We ran DLPNO-CCSD(T)/CBS//B3LYP-D4 plus ωB97M-V/SMD solvation on Ge–Si bond cleavage in Ge(SiH₃)(OH)₂-SiH₃ (a cluster model of SiGe) by OH⁻ in aqueous solution (no additional explicit H2O molecules, 1 mol/L etchant, associative route) (remark: this method missed its lab check; the change with temperature is unreliable; with so few waters the barrier may be far off; ωB97M-V's barriers for Ge and SiGe are far above those from measured etch rates) and found that its log10 k (Eyring, per bond, k in s⁻¹, 80 °C, 1 M etchant) is 3.8.
We ran HSE06 on r2SCAN geometries on an O vacancy (charge +1) in a-InGaZnO (In:Ga:Zn = 1:1:2) (remark: not checked against measurements; a learned potential made the glass; such forms are almost never the stable ones; some sites may ionize in a larger cell; some sites aren't minima in HSE06) and found that its total In, Ga and H hyperfine broadening of the ESR signal (1σ), average of 37 sites is 181.0 mT, its σ of the entire EPR pattern (In, Ga and H hfs), min of 37 sites is 16.2 mT, its maximum standard deviation of the full EPR spectrum due to In, Ga and H hyperfine coupling among 37 sites is 557.2 mT and its 1σ spread among 37 sites in the standard deviation of the whole electron spin resonance pattern due to indium, gallium and hydrogen hyperfine splittings is 162.3 mT.
When V_O–F complex near the a-La₂O₃/a-SiO₂ interface (at a depth of 0.5 Å in amorphous La₂O₃ from interface 1) is calculated with HISS (remark: one site in one model; shallow levels aren't counted; includes a wider rearrangement of the stack), the stable charge state at the VBM of amorphous La₂O₃ is 1 e and the thermodynamically stable charge state for E_F at the a-La₂O₃ CBM is -1 e.
When a Ga atom (neighbours O at 1.83, 1.83 and 1.85 Å; H at 1.62 Å; nearest metal Ga at 2.97 Å; 1.62 Å from the defect) at an O vacancy holding two H (charge 0; as two H on metals; the missing O was bonded to 1 In and 3 Zn; nearest metals Zn at 1.8 Å, In at 1.9 Å, Zn at 2.0 Å, Zn at 3.2 Å and Zn at 3.2 Å) in low-density amorphous structure of InGaZnO₄ at 4.75 grams per cubic centimetre is calculated with r2SCAN ΔSCF (remark: not checked against measurements; a learned potential made the glass; includes a lasting rearrangement of the glass), the ΔE_B(Ga 2p) with respect to the pristine-film Ga average is 0.07 eV.
We ran r2SCAN+rVV10//rev-vdW-DF2 on O₂ on Rh(111) with 9.9 preadsorbed CO per nm² (slab cell with a surface area of 1.01 nm²) (remark: the same calculation in rev-vdW-DF2 missed its lab check on clean surfaces; the slab's lower magnetic state isn't used) and found that its adsorption energy ΔE_ads (exothermic negative) is -1.09 eV.
We ran RPBE//r2SCAN+rVV10 on the etch step *TaO + *Cl → TaOCl(g) (the Ta is an adatom, and takes Cl from the terrace) on Ta(110) with 0.8 Cl per nm² on its terrace (1.23 nm² cell) (remark: not checked against measurements) and found that its reaction energy to the adsorbed products, before desorption is -0.02 eV.
We ran RPBE on Zr at the Ir(111)/α-quartz SiO₂(0001) coincidence interface with O-terminated SiO₂ (0.83 nm² of interface per solute atom, surface cell ratio 13:4, relative rotation 13.9°, residual SiO₂ strain -0.4% / -0.4%) (remark: the same calculation in r2SCAN missed its lab check; an idealized interface, with no sites tried inside the SiO2; the partner has distorted; may depend strongly on the coverage; the fracture surfaces are metastable; the bare oxygen-rich face may have a lower form) and found that its effect of solute on work of separation, per solute atom, Rice-Wang (positive = cohesion-enhancing, negative = embrittling), Ir-side fracture surface carrying the solute is 2.75 eV.
We ran LDA on r2SCAN+rVV10 geometries on the short-circuited TiN(111)/wz-Al₀.₆₇Sc₀.₃₃N(0001)/TiN(111) heterostructure with each electrode terminated by its Ti plane (8 cation planes thick, ordered alloy with zigzag chains of the rarer cation, rock-salt TiN strained to fit the film, single domain, with Si in place of all the outermost cations at its top interface, polarized away from the top interface) (remark: not checked against measurements; the electrode is strained by up to 5.6%; an interface reacted; carriers spilled into the film in r2SCAN+rVV10, so barriers and fields reflect a pinned band edge, not the interface) and found that its normal component of the electric field within the film (negative if directed against the polarisation) is 11.8 MV/cm.
When the decomposition of surface-bound Co(CH₂CHCH₂)(CO)₃ to surface-bound Co(CH₂CHCH)(CO)₃ and hydrogen adatom on Co(0001) is calculated with RPBE//rev-vdW-DF2 (remark: a ligand is bound by another atom than usual; it probably has a faster way to split), the forward activation barrier from the adsorbed reactant is 0.66 eV.
When the reactant complex of the gas-phase oxidative addition Cu(acac) + HCl → CuH(acac)Cl (singlet; acac: acetylacetonate) is calculated with r2SCAN-D4//ωB97X-D3(BJ) (remark: not checked against measurements), the ΔH_298 with respect to the isolated reactants is -64.7 kJ mol⁻¹.
We ran optB88-vdW//rev-vdW-DF2 on the reaction cyclo[CH2CH2CH2CH2CH]* → cyclo[CH2CH2CH2CHCH]* + H* on Al/Ru-terminated RuAl(110) (remark: the same calculation in rev-vdW-DF2 missed its lab check) and found that its forward activation barrier from the adsorbed reactant is 0.09 eV.
We ran r2SCAN+rVV10 on the etch step (*O)3Si(OH) + HF(g) → (*O)2SiF(OH) + *OH (HF breaking the Si-O back bond, with a neighbouring group of the surface as the proton's relay) on amorphous SiO₂ terminated with free OH groups at 1.4 per nm² (reacting Si initially has O nearest neighbors at 1.62, 1.64, 1.64 and 1.66 Å and loses its bond to the one at 1.64 Å, 1.45 nm² cell) (remark: one patch of a glass that a learned potential made; one site of one small amorphous model; other bonds change too; the surface is metastable, as it has a lower form) and found that its barrier ZPE correction (referenced to the adsorbed initial state) is -0.04 eV, its ΔE_ZPE of the transition state vs. separated reactants is 0.05 eV and its zero-point term in the energy of reaction, referenced to the separated reactants is 0.11 eV.
We ran r2SCAN on HSE06 geometries on the Cl_C–Fᵢ center in 4H-silicon carbide (4H polytype, charge +1, spin 1/2, on the hexagonal site of C, about C1 symmetry, nucleus: Si with 4 C at 1.87 to 1.91 Å, 3.13 Å from the atom with the most spin) and found that its integrated spin magnetization in the atom's Voronoi volume is 0.018 electrons.
We ran PBEsol on HSE06 geometries on the N_As–S_As center in zinc-blende gallium(III) arsenide in F4̄3m, #216 (charge 0, spin 1/2, about Cs symmetry, nucleus: Ga with 4 As at 2.45 to 2.47 Å, 4.36 Å from the atom with the most spin, mean of 2 alike) (remark: this charge is never the stable one; probably depends on the cell's size; the isotropic part lacks core polarization) and found that its ⁶⁹Ga isotropic hyperfine coupling is 75.0 MHz and its b(⁶⁹Ga) (axial hf term, A∥ = a + 2b) is 1.95 MHz.
We ran RPBE ΔSCF on r2SCAN+rVV10 geometries on a Cl atom (bonded to Ti of the surface) of reacted SiMe2Cl2 (split into C2H6ClSi (on Si and Ti) and Cl (on Ti)) on TiSi₂(001) (Strukturbericht C54, clean surface) (θ = 0.64 nm⁻²) (remark: not checked against measurements; the thin slab distorts; the surface is metastable, as it has a lower form; other products may be lower) and found that its core-level Cl 2p3/2 binding-energy shift (relative to Cl bonded to Si in gaseous SiMe2Cl2, after adding the adsorbate-free surface's work function) is -3.92 eV.
When the reaction MoCpN* + H* → MoN* + CpH* on Mo/N-terminated β-Mo2N(001) is calculated with optB88-vdW//rev-vdW-DF2 (remark: the same calculation in rev-vdW-DF2 missed its lab check; only an estimate, as no saddle converged), the activation energy relative to the separately adsorbed reactants is 2.53 eV.
We ran ωB97M-V//ωB97X-D3(BJ) on the protonolysis reaction W(OH)₃Br₂(g) + H₂O(g) → W(OH)₄Br(g) + HBr(g) (remark: this method missed its lab check on activation energies; strong spin-orbit coupling is left out) and found that its transition-state enthalpy at 298 K relative to the separated reactants, doublet path, step 2 of 2 is -8.0 kJ mol⁻¹.
When one impact of a neutral 25 eV Ar atom on hydroxylated monoclinic HfO2(-111), with 2.3 terminal OH and 2.3 bridging OH per nm², after adding 3.1 HF per nm² (perpendicular impact on a slab at 0 K, lateral offsets of 0.31 Å from Hf lying 2.1 Å below the uppermost host atom and 1.68 Å from O lying 1.6 Å below it, depth negative above that atom) is calculated with r2SCAN molecular dynamics (remark: one trajectory, not a mean), the slab kinetic energy at 39.6 fs is 10.65 eV, the slab kinetic energy at 48.6 fs is 8.55 eV, the slab kinetic energy at 57.6 fs is 6.48 eV, the slab kinetic energy at 66.6 fs is 4.95 eV, the slab kinetic energy at 75.6 fs is 4.96 eV and the slab kinetic energy at 84.6 fs is 5.29 eV.
When cyclo[CH₂CH₂CH₂CHCH₂CH₂CHCH]* → cod* + H* on Pt(111) (cod: 1,5-cyclooctadiene) is calculated with RPBE//rev-vdW-DF2 (remark: not checked against measurements), the reaction energy for separately adsorbed reactants and products is 0.13 eV.
When the SiH₄* → SiH₃* + H* step on Si-terminated t-MoSi₂(112) at a (CH₃)₃CN precoverage of 2.4 nm⁻² (slab cell with a surface area of 1.65 nm²) is calculated with RPBE//rev-vdW-DF2, the E_TS − E(separately adsorbed products) is 1.84 eV and the apparent activation energy relative to the gas-phase reactant is 1.62 eV.
We ran binary-encounter-Bethe (BEB) theory on G0W0 levels//ωB97X-D3(BJ) on gaseous SnClI (name: chloroiodotin) (remark: not checked against measurements) and found that its electron collisional ionisation rate coefficient in a Maxwellian plasma with kT_e = 2 eV is 7.1e-16 m³/s, its electron collisional ionisation rate coefficient in a Maxwellian plasma with kT_e = 3 eV is 5.1e-15 m³/s, its electron collisional ionisation rate coefficient in a Maxwellian plasma with kT_e = 5 eV is 2.8e-14 m³/s and its electron collisional ionisation rate coefficient in a Maxwellian plasma with kT_e = 10 eV is 1.2e-13 m³/s.
When a single aluminum adatom supported on monolayer PtS₂ in the 1T phase is calculated with PBEsol (remark: the same calculation in r2SCAN+rVV10 missed its lab check on barriers; the adatom is metastable, as it's lower once it enters or rearranges the surface; it may sink or react before it hops), the hopping barrier along the easiest diffusion direction is 0.393 eV.
We ran r2SCAN-D4/SMD//B3LYP-D4 with no outer waters and a literature proton hydration energy on the acid-base equilibrium Hg(NO₃)(H₂O)₅⁺ = Hg(NO₃)(OH)(H₂O)₂⁰ + 2 H₂O + H⁺ in aqueous medium (ligand, in any protonation state: nitrate) (remark: the same calculation in ωB97M-V/SMD missed its lab check; the method's mean absolute error on like measurements is 4.0 log units) and found that its −log K_a at 25 °C is -2.1.
When a free-standing 0.69 nm thick (010) film of PdSi (palladium monosilicide) in Pnma, #62 (4-atomic-layer film with current flowing along [001] at 300 K) is calculated with r2SCAN (remark: not checked against measurements), the width-normalized ballistic conductance is 3.36 G₀/nm, the ballistic Landauer conductance per cross-sectional area G/A is 0.377 ×10¹⁵ S/m², the bulk-normalized ballistic conductance per area is 0.825 and the bulk-normalized conductivity (CRTA, same τ as bulk) is 0.574.